Task: estimate the DFT (LDA) result for Ca6As3BrCl2 in P31m (remark: doubtful: it includes the strain energy of another functional's geometry).
Answer: alloy formation enthalpy from the P3m1 parent compounds Ca2AsCl and Ca2AsBr 2.234 meV atom⁻¹